DFT results

Q: What does ωB97M-V/C-PCM//B3LYP-D4 give for the aqueous cleavage of the Si-O bond of Si(OH)-O at a corner of the cube Si8O12, whose other corners bear H (a cluster model of SiO2) by HF2⁻ (3 further explicit waters, etchant at 1 mol/L, associative path) (remark: this method missed its lab check)?
A: The Gibbs energy of the reactant complex relative to the separated reactants (25 °C) is 20.0 kJ/mol, the Gibbs energy of the intermediate relative to the separated reactants (adduct, 25 °C) is 14.1 kJ/mol, the Gibbs energy of the second transition state relative to the separated reactants (Si-O breaks and H transfer, 25 °C) is 54.7 kJ/mol and the Gibbs energy of the product complex relative to the separated reactants (25 °C) is 16.9 kJ/mol.

Task: estimate the PBEsol on rescaled r2SCAN geometries (VASP) result for Al-site As at the (111) ISF in cubic AlP (#216) (charge state 0) (remark: not checked against measurements).
Answer: segregation energy (on the site nearest the fault plane, negative if bound) -0.147 eV

Task: estimate the r2SCAN+rVV10 result for a surface Ga atom (bonded to 5 O; 1.9 Å below the surface's top heavy atom; one of 4 alike) of hydroxyl-covered β-Ga2O3(010) slab with 5.8 terminal and 5.8 bridging OH per nm² of surface.
Answer: shortest bond length Ga-O 1.86 Å and longest bond length Ga-O 2.06 Å

Task: estimate the B2GP-PLYP-D3(BJ)//ωB97X-D3(BJ) result for the gas-phase DEA channel SiH2(NSi2H6) + e⁻ → SiH2 + NSi2H6⁻ (remark: not checked against measurements).
Answer: thermochemical threshold energy at 0 K 0.92 eV